DFT results

Formula & Case & Method & Remark & Result \\
\hline
substitutional Co on the Si sublattice at the Σ5 (310)/[001] STGB in fluorite CoSi2 & interface area per antisite atom A = 0.89 nm² & GGA-PBEsol & not checked against measurements; the fracture surfaces are metastable & change in interfacial cohesion per antisite atom from the Rice-Wang thermodynamic model (negative = embrittling), antisite atom relaxed to its most stable site on either fracture surface -0.89 eV \\
Ti substituting for Si at the coincidence interface of C54 TiSi2(001) with Ru(0001) & one antisite atom per 0.79 nm², matched at 1:3 surface cells, rotated by 29.9°, Ru strained by 2% and 1.4%, with a the shortest axis and c the longest & RPBE & the same calculation in r2SCAN missed its lab check; an idealized interface, with no sites tried inside the Ru; the conductor would break within itself first & Rice–Wang change in the work of separation per antisite atom on the TiSi2 fracture surface (negative if embrittling) -0.75 eV \\
Cu substituting for Al at the coincidence interface of Al-terminated θ-CuAl2(001) with TiN(001) & one antisite atom per 0.72 nm², 1:4 coincidence of surface cells, 0° rotation, TiN strained by 0.3% and 0.3% & GGA-PBEsol & the same calculation in r2SCAN missed its lab check; an idealized interface, with no sites tried inside the TiN & Rice–Wang change in the work of separation per antisite atom on the CuAl2 fracture surface (negative if embrittling) 0.00 eV \\
Si substituting for Co at the coincidence interface of Si-terminated CoSi2(111) with N-terminated wurtzite AlN(000-1) & one antisite atom per 1.10 nm², 9:13 coincidence of surface cells, 13.9° rotation, AlN strained by 0.7% and 0.7% & RPBE & the same calculation in r2SCAN missed its lab check; an idealized interface, with no sites tried inside the AlN; the conductor would break within itself first; includes a transfer of charge that parted faces wouldn't have & Rice–Wang change in the work of separation per antisite atom on the AlN fracture surface (negative if embrittling) -3.01 eV \\
Mo substituting for Si at the coincidence interface of tetragonal MoSi2(110) with bcc Ta(110) & one antisite atom per 1.06 nm², matched at 3:7 surface cells, rotated by 24.7°, Ta strained by 1.4% and -3.1% & RPBE & the same calculation in r2SCAN missed its lab check; an idealized interface, with no sites tried inside the Ta; the conductor would break within itself first & Rice–Wang change in the work of separation per antisite atom on the MoSi2 fracture surface (negative if embrittling) -0.92 eV \\
substitutional Al on Ni sites at the NiAl(110)/3C-SiC(111) interface (Si-terminated SiC) & one antisite atom per 1.16 nm², 10:14 coincidence of surface cells, 10.9° rotation, SiC strained by 1.4% and -0.6% & r²SCAN & this method missed its lab check; an idealized interface, with no sites tried inside the SiC; a lower, rearranged form isn't counted; a lower, rearranged form on a fracture surface isn't counted & Rice–Wang change in the work of separation per antisite atom on the NiAl fracture surface (negative if embrittling) -0.55 eV; change in W_sep per unit area, antisite on the NiAl side after fracture -0.08 J/m² \\
Ni substituting for Si at the coincidence interface of Pnma NiSi(010) with Ta-terminated WC-type TaN(0001) & one antisite atom per 1.42 nm², 5:19 coincidence of surface cells, 7.4° rotation, TaN strained by 3.5% and -3% & r²SCAN & this method missed its lab check; an idealized interface, with no sites tried inside the TaN; the host has moments that may be an artifact; the conductor would break within itself first & Rice–Wang change in the work of separation per antisite atom on the NiSi fracture surface (negative if embrittling) 0.06 eV; change in W_sep per unit area, antisite on the NiSi side after fracture 0.01 J/m² \\
Al on the Cu sublattice at the Σ5 (310)[001] symmetric tilt GB of θ-phase CuAl2 & interface area per antisite atom A = 0.91 nm² & GGA-PBEsol & not checked against measurements & change in interfacial cohesion per antisite atom from the Rice-Wang thermodynamic model (negative = embrittling), antisite atom relaxed to its most stable site on either fracture surface -0.96 eV \\